1. BaBi2 [Cmcm]: r2SCAN+rVV10 net spin moment 0.0 μ_B/atom